Simulation summary

| formula | functional | remark | distance to the nearest Mo atom (at its lowest site) [Å] | height above the clean surface's outermost atom (at its lowest site) [Å] | Bader charge (at its lowest site) [e] | magnitude of its Hirshfeld spin moment (at its lowest site) [μB] |
|---|---|---|---|---|---|---|
| single copper adatom on Mo(110) whose surface layer is a quarter Ge | r2SCAN+rVV10 | the added element's arrangement is assumed | 2.58 | 1.73 | -0.24 | 0.00 |
| single Pt atom adsorbed on the pristine β-Mo₂N(001) surface | rev-vdW-DF2 | - | 2.70 | 1.48 | -0.72 | 0.00 |